Simulation summary

Mg3ZnTe4 (space group P-43m), (100) surface, sites: 1
functional: the study of adsorption in the RPA (on RPBE's orbitals and r2SCAN+rVV10's structures)
adsorption energy of CO in the RPA: -0.15 eV

Ca2Ni3O8 (space group C2/m)
functional: r2SCAN+U+rVV10
shear modulus: 60 GPa
Young's modulus: 160 GPa

BiSbSe3 (space group Pnma), V_Se⁰ defect, Se-rich
functional: HSE06+D3
defect formation energy: 1.87 eV

MgHf(SO4)3 (space group R3c)
functional: r²SCAN
energy of formation: -2.11 eV per atom